Computed values

We ran r2SCAN on K2Ga2O(PO4)2 (space group P-1) and found that its CBM effective mass is 0.53 m₀.